First-principles data

| Formula | Space group | Case | Method | Mean electron effective mass [m_e] |
|---|---|---|---|---|
| FeC6Sn2N6 | P-3 | - | r2SCAN+D3(BJ) | 1.93 |
| ordered Al0.5In1.5O3 | Cm, no. 8 | - | DFT (PBEsol) | 0.19 |
| K2YO6I | Fm-3m, no. 225 | - | r2SCAN+D3(BJ) | 0.55 |
| ordered InTe0.5Se0.5 | P63mc, no. 186 | nanosheet, 1 layer | vdW-DF2 | 0.16 |
| KAg2PSe4 | I-42m, no. 121 | - | hybrid DFT (HSE06) | 0.19 |
| AgHg2AlS4 | I-42m | - | hybrid DFT (HSE06) | 0.16 |
| InGa3Te2S2 | Pm, no. 6 | - | r2SCAN+D3(BJ) | 0.20 |
| Cs2CaZn2Se2S2 | C2/m | - | DFT (r2SCAN) | 0.30 |
| orthorhombic silver gallium selenide | - | - | AK13 | 0.19 |
| ScAsS4 | I-4, no. 82 | - | hybrid DFT (HSE06) | 0.81 |
| CsHg2TlSe4 | I222, no. 23 | - | mTASK | 0.55 |
| CdZn4S2Se3 | R3m | - | DFT (r2SCAN) | 0.14 |